- Rb2VF2Cl4 in C2/m: CHGNet 0.3.0+D3(BJ) (machine-learned potential) lowest ω_opt(Γ) (< 0 if imaginary) 33.30 cm-1
- GaAl₂Te₃ in C2/m, Cd incorporated on the Al sublattice (next to 1 Al and 3 Te), 1 of 12 replaced: HISS (remark: doubtful) net spin magnetic moment per cell 1 Bohr magnetons
- AgCdGaTeSe₂ in Cc: r2SCAN E_mix (ref. AgCdGaTe₃ and AgCdGaSe₃, both Cc) 16.18 meV per atom
- 4H-silicon carbide, Na incorporated on the Si sublattice (site 2 of 2), 1 of 16 replaced: r2SCAN energy of substitution 6.79 eV
- Rh₇Al₃ in C2/m: AM05 DOS near E_F (about ±0.2 eV) 0.773 states/eV per atom
- (110)-oriented Cu₂HgSiSe₂Te₂ surface in Fmm2, 14.8 Å thick: LDA electron work function 5.26 eV
- dimolybdenum carbide, (112̄0) slab, ~10 Å thick, outermost Mo replaced by Ti: PBEsol DOS near E_F (about ±0.2 eV) 0.732 states/eV per atom, spin polarization near the Fermi level 0.38 %, maximum local spin moment 0.030 Bohr magnetons
- Cs₂NaLi₃As₂ in Pm: HSE06 calculated largest eigenvalue gap in the neighborhood of the Fermi level 1.140 eV, calculated electronic gap between occupied and empty levels 1.140 eV
- Mn₃Pt₁₂Sn in P4/mmm, neutral Pt vacancy (site 1 of 5), 32-atom host supercell: PBEsol+DMFT highest long-lived on-site d-electron moment in the paramagnetic (PM) phase 3.932 Bohr magnetons, instantaneous d-shell moment (maximum over sites) 4.047 Bohr magnetons
- Pd₅In in R32, Au incorporated on the Pd sublattice (next to 2 In and 10 Pd), 1 of 20 replaced: HSE06 (remark: doubtful: it includes the strain energy of another functional's geometry) energy of substitution -0.01 eV
- SmVO3 in Pnma: HSEsol maximum local spin moment 5.051 Bohr magnetons
- (112̄0)-oriented Hg₂Zn₂S₃Te surface in P3m1, 8.1 Å thick: LDA calculated E_gap 1.07 eV
- MgCu₂GeSe₄ in I4̄2m: PET-OMat-S (machine-learned potential) lowest ω_opt(Γ) (< 0 if imaginary) 57.72 cm-1
- PdPtNi3GeSi3 in Pm: r2SCAN R(589 nm) 58.56 %, RI at 589 nm 3.031, extinction coefficient at 589 nm 3.607, RI at 193 nm 1.780, extinction coefficient at 193 nm 2.233
- Te4As3PS2 in Cm: rVV10 calculated density 5.144 g/cm^3, mean nearest-neighbour distance 2.622 Å, unit-cell edge length a 19.60 Å, unit-cell parameter b 3.960 Å, c 6.961 Å, angle between the a and c axes of the conventional cell 97.34 degrees
- Pd9In2Sb in P4/mmm, neutral Pd vacancy (site 4 of 4), 24-atom cell: r2SCAN+D3(BJ) DOS near E_F (about ±0.4 eV) 0.508 states/eV per atom